Simulation summary

When YCe5N6 [C2/m, No. 12] is calculated with r2SCAN, the mean Bader charge (Ce) is 1.77 e, the mean Bader charge (Y) is 1.91 e and the mean Bader charge (N) is -1.79 e.